Calculated properties

When TlSe-type In₀.₅Ga₀.₅Se in I4/mcm, tetragonal (uniaxial strain ε = +0.8% along [110]) is calculated with BEEF-vdW, the average volume per atom is 28 Å³/atom.